- zinc(II) sulfide (space group F-43m), O_S substitutional defect at a 30° Shockley partial with S core, Burgers vector 1/6⟨112⟩, line along ⟨110⟩, glide plane (111), core structure: glide set, unreconstructed, one defect per 15.2 Å of line: dielectric-dependent r2SCAN hybrid on r2SCAN geometries (remark: the same calculation in r2SCAN missed its lab check in Si) binding energy to the dislocation (positive if they attract, charge 0) 0.75 eV
- Ta(CH3)3Cl2* dissociation to Ta(CH3)2Cl2* and CH3* on Si-precovered, Si-terminated TaSi2(10-12) (11.8 added atoms/nm²), in-plane cell area 1.53 nm²: RPBE//rev-vdW-DF2 (remark: the surface itself rearranges; no saddle, as the path falls straight to the products; further bonds break past the saddle; the reactant is unbound in this method, so this means little) energy of the proposed path's top above the adsorbed reactant 0.18 eV
- In2O3 in the amorphous state, reaction In-O + H2 → In-H + H-O of one molecule with one In-O bond, one 2.05 Å bond screened for low product energy, nearest neighbours 5 O for the attacked In and 3 In for the leaving O, whose remaining bonds lie 100° and 141° from this one: transition-state theory on r2SCAN+rVV10 (remark: not checked against measurements; a learned potential made the glass; reducing the cations instead may be far more favourable; the attacked bond doesn't fully break; no tunnelling or back reaction) log10 of the prefactor in s⁻¹ (including the zero-point term, 25 °C) 14.5, log10 of the prefactor in s⁻¹ (including the zero-point term, 400 °C) 13.6, log10 of the prefactor in s⁻¹ (including the zero-point term, 900 °C) 13.3
- bare (110) face of In0.5Ga0.5As, C atom (bonded to 3 H and C) of intact adsorbed acetic acid, at a coverage of 0.69/nm²: HSE06 ΔSCF on r2SCAN+rVV10 geometries (remark: its lab check passed, but had no case like this; the alloy is an ordered stand-in) core-level C 1s binding energy (from the vacuum level of the adsorbate-free surface, calibrated to one measured line) 290.79 eV